Calculated properties

1. borophosphosilicate glass (BPSG) with 3 B and 2 P atoms per 14 Si atoms (Si28B6P4O75 cell), reaction B-O + HBr → B-Br + H-O of one molecule with one B-O bond, for cleavage of one typical 1.36 Å bond between the B under attack (bound to 3 O) and the departing O (bound to 1 B and 1 Si, bond angle 137°): rev-vdW-DF2 on r2SCAN+rVV10 geometries (remark: the same calculation in r2SCAN+rVV10 missed its lab check on reaction energies; the glass is a bond-switching model; the attacked bond doesn't fully break) reaction energy (from the free gas and the empty glass, negative if favourable) 0.61 eV
2. cubic Cu (Fm-3m, no. 225), Cd diffusing by the vacancy mechanism, Cu-site substitutional–vacancy pair, vacancy also on the Cu site: RPBE on r2SCAN geometries (remark: the same calculation in r2SCAN missed its lab check on differences between solutes) activation energy of diffusion with equilibrium vacancies 1.42 eV, activation energy of diffusion at a fixed vacancy concentration 0.45 eV
3. clean (-111) face of HfO2 in the monoclinic phase, surface O atom (bonded to 2 Hf, and to Co of the adsorbate; 0.1 Å above the adsorbate-free surface's top heavy atom) beside reacted dicobalt hexacarbonyl tert-butylacetylene (rearranged), at a coverage of 0.76/nm²: HSE06 ΔSCF on r2SCAN+rVV10 geometries (remark: its lab check passed, but had no case like this; other products may be lower; less sure, as electrons probably drifted into a level that the hole pulls down) core-level O 1s binding energy (from the vacuum level of the adsorbate-free surface, calibrated to one measured line) 534.88 eV, core-level O 1s binding-energy shift (relative to the substrate's own line) -0.61 eV
4. 4H-SiC (P63mc), Cl on C's site next to Ti on Si's site, in its lowest form at each charge: HSE (remark: the spin is unsure; not checked against measurements) relaxation volume (charge +1, Fermi level at the valence band top) 16.5 Å³, relaxation volume (charge +1, Fermi level at the conduction band bottom) 16.9 Å³, slope of the formation energy with tensile biaxial strain in the (001) plane (charge +1, Fermi level at the valence band top) -600 meV/%, slope of the formation energy with tensile strain under uniaxial stress along [100] (charge +1, Fermi level at the valence band top, minimum over orientations) -248 meV/%, slope of the formation energy with tensile strain under uniaxial stress along [100] (charge +1, Fermi level at the valence band top, maximum over orientations) -215 meV/%
5. amorphous indium gallium oxide with an atomic In:Ga ratio of 1:1, In atom (bonded to 6 O; 3.59 Å from the defect) at an O vacancy with one H 3.2 Å away (charge -1; as H on metal; the missing O was bonded to 1 In and 2 Ga; the metals nearest to the vacant site are In at 1.7 Å, Ga at 1.7 Å, Ga at 2.2 Å, Ga at 2.6 Å and Ga at 3.5 Å): r²SCAN (remark: such values missed their lab check, which had only other elements; a learned potential made the glass; metals trap two of the electrons, and in HSE06 such forms are almost never as stable as charge +1; includes a lasting rearrangement of the glass) quadrupole coupling C_Q of ¹¹⁵In -246 MHz, field-gradient asymmetry η 0.59
6. reaction Ir(C2H4)2(acac)* + H* → Ir(C2H4)2* + Hacac* on Ir(211) precovered with 5.5 H per nm², 1.82 nm² cell, Hacac: acetylacetone (enol), acac: acetylacetonate: rev-vdW-DF2 (remark: the barrier may be too low, as DFT didn't follow the whole path; DFT didn't follow the whole path) Ir-O distance in the transition state (breaking bond) 2.20 Å, O-H distance in the transition state (forming bond) 1.32 Å, magnitude of the transition state's imaginary frequency (rigid slab) 1282 cm-1, net Bader charge on the adsorbate in the transition state 0.15 e, zero-point correction to the forward barrier -0.09 eV
7. the gas-phase dissociation AsH2(NiPr2)⁻ → AsH2⁻ + NiPr2: ωB97M-V//ωB97X-D3(BJ) (remark: not checked against measurements; the ion is at best metastable) dissociation energy at 0 K 0.34 eV
8. amorphous In-Ga-Zn-O (In:Ga:Zn = 2:1:1), Ga atom (bonded to 4 O at 1.81 to 1.93 Å), sample 8, generated by quenching, no defect introduced: HSE06 on r2SCAN geometries (remark: such values missed their lab check; a learned potential made the glass) quadrupole coupling C_Q of ⁷¹Ga 18.6 MHz
9. Sc at the symmetric Σ17 [001] tilt grain boundary with (530) boundary plane in bcc Mo, solute concentration at the boundary of 1 atom/0.87 nm²: GGA-PBEsol (remark: only its sign in r2SCAN was checked against measurements) Rice-Wang change in the work of separation per solute atom (negative if embrittling) (solute left where the cleavage finds it) -0.53 eV
10. Si0.5Ge0.5 grown pseudomorphically on Si(001), Si atom (bonded to 1 H at 1.61 Å, 1 Si at 2.31 Å and 3 Ge at 2.36 to 2.62 Å; bonded to the added H; 8.0 Å into the Si0.5Ge0.5 from the other interface) at interstitial H (charge -1; 7.9 Å into the Si0.5Ge0.5 from the interface) in a stack: HSE06 ΔSCF (remark: atoms' shifts narrowly missed their lab check; one small model of the interface; the frozen core made Si's shifts 12% too large in test molecules) core-level Si 2p binding-energy shift (relative to the same atom without the defect) -0.47 eV
11. amorphous In-Ga-Zn oxide (In:Ga:Zn = 1:1:2), O atom (bonded to 2 In and 2 Zn; 2.84 Å from the defect) at interstitial H (charge -1; as H on metal; nearest metals Ga at 1.7 Å, Zn at 2.2 Å, In at 2.2 Å, Zn at 2.8 Å and In at 3.1 Å): r²SCAN (remark: not checked against measurements; a learned potential made the glass; usually not the lowest form at this charge; without the cell's charged background, about 0.2 eV higher per unit of positive charge; with the core hole its sign may differ) initial-state O 1s binding-energy shift (relative to its element's mean in the defect-free film) -0.34 eV, initial-state O 1s binding-energy shift (relative to the same atom without the defect) -0.06 eV
12. cubic Hf1 N1 (Fm-3m, no. 225), freestanding 1.13 nm (100) film, 5-layer slab at 300 K, current in the [001] direction: r²SCAN (remark: not checked against measurements) ballistic conductance per width 12.9 G₀/nm, ballistic conductance per cross-sectional area 0.888 ×10¹⁵ S/m², ratio to the bulk's ballistic conductance per area 0.829, ratio to the bulk's conductivity (at the same constant relaxation time) 0.691
13. Si-Si bond breaking in SiF2-Si by F⁻/NH4⁺ in water, edge site, ten-atom Si cage with H termination, (100)-face cluster model, associative route in 1 M pre-associated etchant with 3 extra explicit solvent waters: LC-ωPBE-D3(BJ)/SMD//B3LYP-D4 (remark: this method missed its lab check) Gibbs energy of the product complex relative to the separated reactants (25 °C) -91.8 kJ/mol
14. monoclinic ZrO2 (P2_1/c, no. 14), complex formed by Ta on the Zr site and an O-site vacancy (TaZr–VO), charge 0, spin 1/2, on the O site with 4 Zr at a mean 2.21 Å, about C1 symmetry, nucleus: O with 4 Zr at 2.11 to 2.34 Å, 3.89 Å from the atom with the most spin: HSE isotropic ¹⁷O hyperfine coupling a -2.56 MHz, axial ¹⁷O hyperfine coupling b (A∥ = a + 2b) -1.91 MHz, quadrupole coupling eQVzz/h of ¹⁷O -1.26 MHz, field-gradient asymmetry η 0.23, net spin on the atom (in its Voronoi cell) 0.019 electrons, net p spin on the atom (in its PAW sphere) 0.007 electrons
15. a shorted capacitor of polar (Pca21) Hf0.5Zr0.5O2 (001) between Au(110) electrodes, 8 cation planes thick, ordered alloy, fcc Au strained to fit the film, abrupt single-domain model, polarization counted from cubic fluorite: PBEsol on r2SCAN+rVV10 geometries (remark: not checked against measurements; the electrode is strained by up to 6.0%; an electrode reconstructed) out-of-plane electric field in the film (negative if it opposes the polarization) 0.4 MV/cm
16. Ta[N(CH3)2]5 on the clean Ti(0001) surface, molecular adsorption, coverage 0.84 nm⁻²: r2SCAN+rVV10 (remark: partly dissociated, with a bond stretched by over 18%; may include a change of the slab's magnetic state; the slab's magnetism is unchecked; the slab's magnetism is probably much exaggerated; at best metastable, as a reacted form is lower in r2SCAN+rVV10) shortest bond from adsorbate Ta to surface Ti 2.90 Å, shortest bond from adsorbate C to surface Ti 2.46 Å, shortest bond from adsorbate N to surface Ti 2.10 Å, shortest bond from adsorbate H to surface Ti 2.00 Å, largest change in Ta-N bond length on adsorption 0.407 Å, largest change in C-H bond length on adsorption 0.109 Å
17. gas-phase dissociative electron attachment e⁻ + La(OH)(OiPr)2 → La(OH)(OiPr)⁻ + OiPr: B2GP-PLYP-D3(BJ)//ωB97X-D3(BJ) (remark: not checked against measurements) thermochemical threshold energy at 0 K 4.12 eV
18. isolated Al adatom on Mg(0001) at an A step (square microfacet): transition-state theory on r2SCAN+rVV10 (remark: this method missed its lab check on barriers; the adatom is metastable, as it's lower once it enters or rearranges the surface) rate per path of descending the step by a hop (25 °C) 150000 s⁻¹, rate per path of descending the step by a hop (100 °C) 4e+06 s⁻¹, rate per path of descending the step by a hop (250 °C) 1.7e+08 s⁻¹, rate per path of descending the step by a hop (400 °C) 1.3e+09 s⁻¹
19. isolated Au adatom on single-layer MoSe2: transition-state theory on r2SCAN+rVV10 (remark: this method missed its lab check on barriers; only a scale, as the barrier is under 3 kT) rate per path of hopping in the easiest direction (25 °C) 6.3e+10 s⁻¹, rate per path of hopping in the easiest direction (100 °C) 8.1e+10 s⁻¹, rate per path of hopping in the easiest direction (250 °C) 1.1e+11 s⁻¹, rate per path of hopping in the easiest direction (400 °C) 1.2e+11 s⁻¹
20. amorphous WO3, reaction W-O + HF → W-F + H-O of one molecule with one W-O bond, at one 1.71 Å bond picked for a low transition state, with the attacked W bonded to 5 O, and the leaving O to 1 W: transition-state theory on r2SCAN+rVV10 (remark: not checked against measurements; a learned potential made the glass; its cells are open ones, with large voids; rough, as the saddle's unstable mode wasn't resolved; the attacked bond doesn't fully break; a higher saddle may lie on the way; no tunnelling or back reaction) log10 of the prefactor in s⁻¹ (including the zero-point term, 25 °C) 11.9, log10 of the prefactor in s⁻¹ (including the zero-point term, 400 °C) 11.6, log10 of the prefactor in s⁻¹ (including the zero-point term, 900 °C) 11.5
21. YAG (Y3Al5O12) (Ia-3d), Au on Al's site, on the 24d site with 4 O neighbours at a mean 1.77 Å: HSE emission width at 300 K (electron capture at charge 0) 0.91 eV
22. interstitial N atom in the vicinity of the SiO2/Si3N4 interface, z = 1.2 Å into a-SiO2 (z = 0 at interface 1), nearest bonded atoms 1 N at q = +3 and 3 Si at q = -3: TASK (remark: one site in one model; includes a wider rearrangement of the stack; the defect moves or rebonds away from this site; not converged with the cell's size; its depth differs with its charge; the same calculation in HSE06 missed its lab check) transition level above valence band of amorphous Si3N4 (-1/-3) 2.14 eV
23. otherwise clean InP(110) surface, reaction AsH2C(CH3)3(g) + CH3* → AsHC(CH3)3* + CH4(g) (exchange with a surface group; the molecule's H atom bonds to the surface group's C atom, and the rest of the molecule stays on the surface) at a surface In atom, H adsorbed on a neighbouring P atom, 1.47 nm² slab cell: r2SCAN+rVV10 H-C distance at the transition state (a bond that the reaction forms) 1.48 Å, As-H distance at the transition state (a bond that the reaction breaks) 1.80 Å, In-C distance at the transition state (a bond that the reaction breaks) 2.36 Å, lower bound on the transition state's imaginary frequency 1128 cm-1
24. dangling bond on an As atom bonded to three Ga, near the HfO2–GaAs(110) interface, 1.2 Å into the GaAs from interface 2, the lower (110) face of GaAs against HfO2, total charge 0, reaction: As• + NH3 → As-NH2 + H: HISS + transition-state theory with a kT/h prefactor (remark: one path at one site in one model; the released atom ends up bonded, not free; not checked against measurements) log10 of the zero-point-corrected forward rate per second (at 125 °C) -16.4, log10 of the zero-point-corrected forward rate per second (at 400 °C) -4.2, log10 of the zero-point-corrected reverse rate per second (at 125 °C) 8.8, log10 of the zero-point-corrected reverse rate per second (at 400 °C) 10.7
25. isolated In atom on pristine W2N(001) (tetragonal, prototype β-Mo2N): rev-vdW-DF2 (remark: the surface is metastable, as it has a lower form) distance to the nearest N atom (at the easiest hop's saddle) 2.59 Å, height above the clean surface's outermost atom (at the easiest hop's saddle) 2.15 Å, Bader charge (at the easiest hop's saddle) 0.18 e, magnitude of its Hirshfeld spin moment (at the easiest hop's saddle) 0.00 μB
26. F on S's site in free-standing monolayer MoSSe (Janus 2H): HSE (remark: such sites, shapes and spins missed their lab check) distance from the F atom to its nearest neighbour, Mo (charge -1) 2.16 Å, Bader charge of the F atom (charge -1) -0.76 e
27. InGaZnO4 (P2/m), Mg on Zn's site next to W on In's site, Ga and Zn ordered in rows, charge +1, spin 1, on the In site with 6 O at a mean 2.19 Å, about C1 symmetry, nucleus: O with 1 W at 2.02 Å, 1 Mg at 2.05 Å and 2 In at 2.20 to 2.26 Å, 2.02 Å from the atom with the most spin: r2SCAN on HSE06 geometries (remark: sensitive to the k-mesh) quadrupole coupling eQVzz/h of ¹⁷O 1.77 MHz, net spin on the atom (in its Voronoi cell) 0.050 electrons
28. Na/B co-doped rocksalt ZnO with 4.17% Na and 4.17% B on the cation sites, fully relaxed, single Zn44Na2B2O48 SQS: r2SCAN+rVV10 (remark: this method missed its lab check) energy relative to the wurtzite phase 149.0 meV per formula unit
29. (CH3)2NNH2* → CH3N(CH2)NH2* + H* on Ru(0001) with 1.9 nm⁻² of preadsorbed 1,3-cyclohexadiene, 1.59 nm² cell, chd: 1,3-cyclohexadiene: harmonic transition-state theory on optB88-vdW//rev-vdW-DF2 (remark: the same calculation in rev-vdW-DF2 missed its lab check on clean surfaces' barriers; any barrier to entering the layer is left out; may be too fast, as any rise to the separated fragments isn't counted) log10 of the reaction probability per collision from the gas (300 °C, if the layer doesn't block it) 0.0
30. the aqueous cleavage of the Si-O bond of Si(OSiH3)(OH)2-OH (a cluster model of SiO2) by water (helped by H3PO4), 3 further explicit waters, etchant at 1 mol/L, an alternative to the lowest path found, associative path: PBE0-D3(BJ)/SMD//B3LYP-D4 (remark: this method missed its lab check; the vibrations don't confirm a saddle) Gibbs energy barrier at 25 °C (largest rise from the reactants or any minimum reached first) 77.5 kJ/mol
31. low-cristobalite SiO2(101) carrying 4.9 single (Q³) SiOH groups per 100 Å², reaction O-SiMe(OMe)2* + H2O → O-SiMe(OH)(OMe)* + MeOH (co-reactant's ligand exchange; following O-H* + SiMe(OMe)3 → O-SiMe(OMe)2* + MeOH; the grafted Si is bonded to one O of the surface), lateral cell size 1.63 nm²: transition-state theory on HSE06-D3(BJ)//r2SCAN+rVV10 with a CCSD(T) cluster correction (remark: r2SCAN+rVV10 missed its lab check on barriers; a higher saddle may lie on the way) log10 of the rate of crossing the barrier in s⁻¹ (from the gas at 1 Torr, per free site, 100 °C) -9.2, log10 of the rate of crossing the barrier in s⁻¹ (from the gas at 1 Torr, per free site, 200 °C) -7.2, log10 of the rate of crossing the barrier in s⁻¹ (from the gas at 1 Torr, per free site, 300 °C) -5.9, log10 of the rate of crossing the barrier in s⁻¹ (from the gas at 1 Torr, per free site, 400 °C) -5.0, log10 of the rate constant of crossing the barrier in s⁻¹ (from the adsorbed state, 100 °C) -6.6, log10 of the rate constant of crossing the barrier in s⁻¹ (from the adsorbed state, 200 °C) -2.9
32. amorphous indium gallium oxide with an atomic In:Ga ratio of 2:1, O atom (neighbours In at 2.07 Å (which has 5 O), In at 2.15 Å (6 O), In at 2.33 Å (7 O), In at 2.38 Å (7 O); 3.71 Å from the defect) at an O vacancy holding one H (charge 0; as H on metal; the missing O was bonded to 2 In and 2 Ga; nearest metals In at 1.8 Å, Ga at 2.1 Å, In at 2.5 Å, Ga at 2.9 Å and In at 3.0 Å): HSE06 on r2SCAN geometries (remark: not checked against measurements; a learned potential made the glass; it may ionize in a larger cell; this form is never the stable one in HSE06) isotropic ¹⁷O hyperfine coupling -26.0 MHz, principal ¹⁷O hyperfine value (smallest in size) -17.0 MHz, principal ¹⁷O hyperfine value (middle in size) -17.1 MHz, principal ¹⁷O hyperfine value (largest in size) -44.0 MHz